Computed values

Task: estimate the HSE06 result for a Ti-on-Lu substitution in lutetium stannate (Lu₂Sn₂O₇) (Fd3̄m, cubic) (site fraction 1/8).
Answer: computed gap between filled and empty levels 2.461 eV, net spin moment of the cell 1 μB and largest spin moment on one atom 0.784 μB

Task: estimate the HSE06 result for the (10-11) surface of SrMn2F6 (P-31m) (10.5 Å film).
Answer: mean distance to the nearest neighbour 2.111 Å, distance between the film's outermost nuclei 9.444 Å and shortest distance between two atoms 2.000 Å

Task: estimate the r²SCAN result for a Zr-on-Bi substitution in a sheet of Bi₂MgTe₄ (site fraction 1/8).
Answer: computed widest gap near the Fermi level 1.143 eV and computed gap between filled and empty levels 0.000 eV

Task: estimate the DD-r2SCANH result for a neutral interstitial Li atom in HfO₈Zr₃ (I4̄2m, tetragonal) (supercell size: 24 atoms) (remark: doubtful: a hybrid seldom loses a moment, so this one has probably kept a false state from its start).
Answer: computed widest gap near the Fermi level 5.168 eV, computed gap between filled and empty levels 0.000 eV, net spin moment of the cell 0.000 μB and largest spin moment on one atom 0.000 μB

Task: estimate the r2SCAN+D3(BJ)-ATM result for a neutral vacancy on the Y sublattice (site 1 of 2) in In₃N₈Sc₂Y₃ (C2/m, monoclinic) (supercell size: 32 atoms) (remark: doubtful: the moment doesn't fit the electron count, so bands are partly filled on this k-mesh).
Answer: net spin moment of the cell 2.874 μB and largest spin moment on one atom 0.492 μB

Task: estimate the vdW-DF3-opt1 result for Nb₅W₄(110) surface (I4/mmm, tetragonal) (13.7 Å slab).
Answer: work function 4.74 eV

Q: What does BEEF-vdW give for Ta substituting for Al in purple plague (AuAl2) (Fm-3m) (1 in 32) (remark: doubtful: it includes the strain energy of another functional's geometry)?
A: The substitution energy is 1.85 eV.

Task: estimate the r²SCAN result for substitutional Zn (11-fold site) in omega-titanium (site fraction 1/36).
Answer: lattice constant a 4.558 Å, lattice constant c 2.826 Å, mean distance from the doped site to its 11 nearest neighbours 2.837 Å and change in volume per atom -0.371 %

Task: estimate the MACE-MPA-0 (machine-learned potential) result for a neutral vacancy on the Ga sublattice in AgGa₂Se₄ (P4̄2m, tetragonal) (28-atom simulation cell, with respect to the elemental phases).
Answer: formation energy 3.27 eV

Q: What does SevenNet-l3i5 (machine-learned potential) give for a neutral Ga interstitial in Al₂As₇Ga₂In₃ (P1, triclinic) (28-atom simulation cell, with respect to the elemental phases)?
A: The formation energy is 1.83 eV.

Q: What does PBEsol+SOC give for SmTl (Pm3̄m, cubic)?
A: The net magnetic moment is 2.94 μB per atom.

Q: What does HSEsol give for a Sb-on-Cr substitution in L12 CrPt₃ (site fraction 1/8)?
A: The density of states within about 0.4 eV of the Fermi level is 0.741 states/eV per atom, the spin polarisation near the Fermi level is 35.02 % and the largest spin moment on one atom is 3.424 μB.